* SrPtGa6 in P4/mmm, tetragonal: r2SCAN meta-GGA bulk modulus B0 78 GPa
* La4Ni3Si in Pmm2, orthorhombic: r2SCAN meta-GGA ε2 at 0.5 eV excluding the intraband (Drude) term 59, ε2 at 0.75 eV excluding the intraband (Drude) term 42, ε2 at 1 eV excluding the intraband (Drude) term 32, ε2 at 1.25 eV excluding the intraband (Drude) term 27, ε2 at 1.5 eV excluding the intraband (Drude) term 24, ε2 at 2 eV excluding the intraband (Drude) term 22
* Ba3Sr2Ca2 in C2/m, monoclinic: r2SCAN meta-GGA magnetic moment per atom 0.0 μ_B/atom
* γ1-Cu9Al4: r2SCAN meta-GGA shear modulus 80.0 GPa, modulus of elasticity in tension 203 GPa, Poisson's ratio ν 0.27, D_calc 7.04 g/cm³, K 148 GPa, universal elastic anisotropy index 0.00 [measured: Young's modulus = 186.8 GPa (γ, nanoindentation), density = 6.85 g/cm³ (γ)]
* RbK3(SeO3)2 in P-3: r2SCAN meta-GGA bandgap (r2SCAN, SOC not included) 4.74 eV
* BaRh2In in R-3m, rhombohedral: r2SCAN meta-GGA ΔHf -0.4 eV per atom
* ZrTi2Ni9 in R3m, rhombohedral: r2SCAN meta-GGA ΔHf -0.4 eV per atom
* Bi4ZnO9 in P2/c, monoclinic: r2SCAN meta-GGA calculated electronic band gap 1.6 eV
* Rb4FeSe4 in P42/nmc, tetragonal: r2SCAN+rVV10 average volume per atom 35 Å3/atom
* Y11Ta5O28 in Pm, monoclinic: r2SCAN meta-GGA bulk-to-shear modulus ratio 1.93, longitudinal sound velocity 6.59 km s⁻¹, speed of sound (transverse waves) 3.64 km s⁻¹, average elastic wave velocity vm 4.06 km s⁻¹, Debye temperature TD 515 K, minimum lattice thermal conductivity 1.4 W m-1 K-1
* Ba2Pd3SnSb4 in P-4m2, tetragonal: r2SCAN+rVV10 Sn 5p orbital occupancy per atom 2.6, Sb 5s orbital occupancy per atom 1.7, normalized first moment of the occupied Sb 5s projected density of states about EF -9.61 eV, Sb 5p orbital occupancy per atom 3.7, normalized first moment of the occupied Sb 5p projected density of states about EF -3.22 eV
* Ni3Co3Te2O16 in Cm, monoclinic: r2SCAN+U net spin magnetisation including spin-orbit coupling 1.00 μB per formula unit
* Hf3PdC in Cmcm, orthorhombic: r2SCAN meta-GGA density of states at the Fermi level 0.55 per eV per atom
* La8PdAl2 in C2/m: r2SCAN meta-GGA ΔHf -0.3 eV per atom
* Ca6MnP5 in P63/mcm: HSE06 hybrid DFT calculated electronic band gap 0.0 eV
* Ce2NdY3N6 in C2/m, monoclinic: r2SCAN meta-GGA distance between the nearest yttrium and nitrogen atoms 2.44 angstrom, distance between the nearest cerium and nitrogen atoms 2.50 angstrom, distance between the nearest neodymium and nitrogen atoms 2.55 angstrom
* KVAsI6 in P312: r2SCAN+U+rVV10 shifted to the HSE06 gap long-wavelength index of refraction 2.34, electronic dielectric constant 5.46, n(589 nm) 2.57, Δn(λ → ∞) 0.106, optical anisotropy Δn (589 nm) 0.173, energy at which direct absorption first reaches 1 per micrometre 2.64 eV
* Tl2S in P31m, trigonal: r2SCAN+rVV10 shifted to the HSE06 gap calculated offset of the absorption onset above the band gap 0.25 eV, energy at which direct absorption first reaches 10 per micrometre 1.69 eV, linear absorption coefficient (direct transitions, 589 nm) 22 per μm, ideal solar conversion efficiency of a 0.5 micron thick PV cell without phonon-assisted absorption 24.4 %
* ordered CaGa1.5Al0.5 in Fmmm, orthorhombic: r2SCAN meta-GGA aluminum electric field gradient (Vzz) 2.18 ×10²¹ V/m², Al-site field-gradient asymmetry parameter 0.06, absolute value of eQV_zz/h at the aluminum nucleus 7.73 MHz, highest NQR transition frequency for Al 2.32 MHz
* Mg3In5 in I4/mmm, tetragonal: r2SCAN meta-GGA average QTAIM atomic volume of Mg 8.5 Å3, average QTAIM atomic volume of In 32.5 Å3
* C40 NbSi2 in P6222, hexagonal: r2SCAN meta-GGA mean Bader charge on niobium atoms 0.90 e, mean Bader charge on silicon atoms -0.45 e
* BaMnB2O5 in P21/c: r2SCAN+U pressure derivative of the band gap 16.3 meV/GPa, calculated ∂Eg/∂(ln V) -1.20 eV, calculated derivative of the smallest direct gap with respect to ln V -1.26 eV, logarithmic volume derivative of the magnetic moment 0.05, K 73.7 GPa
* ordered YGa1.5Al1.5 in R-3m, rhombohedral: r2SCAN meta-GGA plasma energy ħω_p 3.40 eV, root-mean-square Fermi velocity 5.27 ×10⁵ m/s, ρ·λ 25.1 ×10⁻¹⁶ Ω m², smallest intraband plasma frequency 3.18 eV, maximum plasma frequency 3.81 eV, ρ0λ along the best axis 21.2 ×10⁻¹⁶ Ω m²
* CrPd6Zn5 in Cmmm, orthorhombic: r2SCAN meta-GGA plasma energy ħω_p 3.65 eV, root-mean-square Fermi velocity 5.28 ×10⁵ m/s, ρ·λ 21.6 ×10⁻¹⁶ Ω m², smallest intraband plasma frequency 2.71 eV, maximum plasma frequency 4.84 eV, ρ0λ along the best axis 13.4 ×10⁻¹⁶ Ω m²
* ZrFeBC in P4/nmm, tetragonal: r2SCAN meta-GGA ε2 at 3 eV excluding the intraband (Drude) term 12, ε2 at 5 eV excluding the intraband (Drude) term 9.7
* Sc5Al3 in C2/m, monoclinic: r2SCAN meta-GGA Curie point Tc 1.9 K, magnetic transition temperature from mean-field theory (MFT) 2.6 K, ΘCW 2.6 K, magnon energy bandwidth 26 meV
* C2H8N2S2Zn2 in Pbca, orthorhombic: r2SCAN+rVV10 shifted to the HSE06 gap n (E ∥ a, λ = 589 nm) 2.00, nb(589 nm) 1.93, index of refraction along c at a wavelength of 589 nm 1.96
* Na2Cu2PuSe4 in C2/m, monoclinic: r2SCAN meta-GGA distance between the nearest copper and selenium atoms 2.45 angstrom, distance between the nearest plutonium and selenium atoms 2.84 angstrom, distance between the nearest sodium and selenium atoms 3.02 angstrom
* Sr2Cu2Sn3 in Cmcm: r2SCAN meta-GGA Cu 3d orbital occupancy per atom 9.8, normalized first moment of the occupied Cu 3d projected density of states about EF -2.64 eV, Sn 5s orbital occupancy per atom 1.6, normalized first moment of the occupied Sn 5s projected density of states about EF -7.23 eV, Sn 5p orbital occupancy per atom 3.4, normalized first moment of the occupied Sn 5p projected density of states about EF -2.10 eV
* Ag5In2F12 in C2/m, monoclinic: r2SCAN meta-GGA ΘCW -0.11 K
* MgCoGe in P4/nmm, tetragonal: r2SCAN meta-GGA dip position in the reflection spectrum 420 nm, R at the reflectance dip 36 %
* LiCrP2O7 in P21, monoclinic: r2SCAN+U magnetisation μ0M 0.28 T